DFT results

## HfZrSiGeO8 (I-4m2)
DFT-PBEsol results
bulk elastic modulus: 218 GPa

## AuAlTe2 (I-42d)
N12 results
bulk elastic modulus: 54 GPa

## RuNi2Cu2 (R-3m)
DFT-PBEsol results
bulk elastic modulus: 219 GPa

## Mn3Si4 (I4/mmm)
MACE-MPA-0 (machine-learned potential) results
bulk elastic modulus: 156 GPa